According to DFT-r2SCAN, the (110) face of cubic TiNbWAl [F4̄3m, no. 216] (9.0-Å-thick slab) has a DOS within ~0.2 eV of E_F of 0.650 states/eV per atom.
According to DFT-HSE06, the (112̄0) face of rhombohedral ordered LaIn₀.₂₅Ga₀.₇₅ [R3̄m, no. 166] (8.0-Å-thick slab) (remark: doubtful: the cell's symmetry or starting geometry may have kept it from a lower structure) has a DOS within ~0.2 eV of E_F of 0.918 states/eV per atom.
At the DFT-PBEsol level, a Te-on-Sb substitution (Te_Sb) (next to 3 Al and 1 Ga) in monoclinic ordered Ga₀.₃₇₅Al₀.₆₂₅As₀.₇₅Sb₀.₂₅ [Cm, no. 8] (substitution level 1/6) (remark: doubtful) shows a ΔE_sub of 0.0 eV.
According to DFT-HSE06, a neutral Cd monovacancy (V_Cd) (site 4 of 4) in monoclinic Cd₄HgZnTe₆ [Cm, no. 8] (periodic cell with 36 atoms) has a theoretical max. energy gap near E_F of 1.212 eV and a theoretical energy separation between the highest filled and lowest empty states of 0.000 eV.
According to DFT (LDA), tetragonal NbV₅C₄ [P4/m, no. 83] has a DOS within ~0.4 eV of E_F of 0.541 states/eV per atom and a ΔE_mix vs. P4/mbm Nb₃C₂ and P4/mbm V₃C₂ of 98.38 meV per atom.
At the DFT-HSE06 level, a Bi-on-Si substitution (Bi_Si) in orthorhombic HfPtSi [Pnma, no. 62] (substitution level 1/8) shows a theoretical energy separation between the highest filled and lowest empty states of 0.000 eV.
At the DFT-PBEsol level, orthorhombic CrIr₂ [Cmcm, no. 63] shows a DOS within ~0.2 eV of E_F of 0.699 states/eV per atom, a G_VRH of 208.5 GPa, a Hill-averaged Young's modulus of 523.9 GPa, a ν_H of 0.257, a longitudinal wave speed c_L in a polycrystal of 5.881 km/s and a transverse sound velocity v_t of the polycrystalline aggregate of 3.366 km/s.
According to DFT-PBEsol, the (101̄0) face of hexagonal Y₆FeSn₂ [P6̄2m, no. 189] (20.9-Å-thick slab) has a mean nearest-neighbour distance of 3.009 angstrom, a slab thickness between the outermost nuclei of 19.06 angstrom and a minimum nearest-neighbour distance of 2.832 angstrom.
According to DFT-PBEsol, orthorhombic Ti₃Mo₂Si₃ [Amm2, no. 38] has a DOS within ~0.4 eV of E_F of 0.762 states/eV per atom.
According to DFT-HSE06, the (100) surface of CaPdAgSi2 [I-4m2] (8.4 Å film) (remark: doubtful) has a DOS within ~0.2 eV of E_F of 0.369 states/eV per atom.
At the DFT-r2SCAN level, a Sc-on-Cd substitution (Sc_Cd) in chalcopyrite CdSiAs₂ [I4̄2d, no. 122] (substitution level 1/8) shows a ΔE_sub of -0.6 eV.
According to MEAM (force field), the (010) face of orthorhombic MnFe₄Ni [Amm2, no. 38] (4.2-Å-thick slab) has a specific surface energy of 2.2 J/m2.
At the DFT-r2SCAN level, tetragonal Li₂CdSiS₄ [I4̄, no. 82] shows a heat of formation of -1.2 eV atom⁻¹.
According to DFT-r2SCAN, triclinic ordered Ga₀.₆Al₀.₄P₀.₂As₀.₈ [P1, no. 1] has an a-axis lattice constant of 3.981 angstrom, a cell parameter along the b axis of 5.627 angstrom and a lattice parameter c of 10.53 angstrom.
According to DFT-r2SCAN, monoclinic ordered Al₀.₂₅In₀.₂₅Ga₀.₅P₀.₂₅Sb₀.₇₅ [Pm, no. 6] has a V/N of 28 Å³/atom.
At the mBEEF level, a neutral Zr-on-Ag antisite in Zr5Ag [P4/mmm] (24-atom cell) shows a DOS within ~0.4 eV of E_F of 1.225 states/eV per atom.
At the DFT-HSE06 level, a neutral C interstitial in TaRu3Si2 [P4/mmm] (24-atom cell) shows a DOS within ~0.4 eV of E_F of 0.248 states/eV per atom.
According to DFT-HSE06, orthorhombic BaNb₂O₆ [Pbam, no. 55] has a heat of formation of -3.0 eV atom⁻¹.
At the DFT-HSE06 level, a neutral H interstitial in TlCdSbCl6 [P312] (27-atom cell, from the pure elements) (remark: doubtful: it includes the strain energy of another functional's geometry) shows a formation enthalpy of 1.4 eV.
At the DFT-PBEsol level, orthorhombic TaNb₂Mo₃ [Amm2, no. 38] shows a θ_D from elastic constants of 371.4 K.
At the DFT-r2SCAN level, the (100) surface of Ga3Al2As5 [I-4m2] (4.0 Å film) shows a mean nearest-neighbour distance of 2.388 angstrom, a slab thickness between the outermost nuclei of 2.951 angstrom and a minimum nearest-neighbour distance of 2.383 angstrom.
At the rev-vdW-DF2 level, AsOF [Pna21] shows a theoretical max. energy gap near E_F of 4.112 eV and a theoretical energy separation between the highest filled and lowest empty states of 4.112 eV.
According to DFT-r2SCAN, Ba6ScAl3O12 [Amm2] (remark: doubtful: the cell and its end members may not have kept one structure) has a ΔE_mix vs. I4/mmm Ba₃Al₂O₆ and I4/mmm Ba₃Sc₂O₆ of 0.069 meV per atom.
At the PET-OMat-S (machine-learned potential) level, hexagonal ScCuIn [P6₃/mmc, no. 194] shows an elastic modulus C44 of 34.73 GPa, a ν_H of 0.294, a longitudinal wave speed c_L in a polycrystal of 4.469 km/s, a transverse sound velocity v_t of the polycrystalline aggregate of 2.413 km/s and a θ_D from elastic constants of 300.8 K.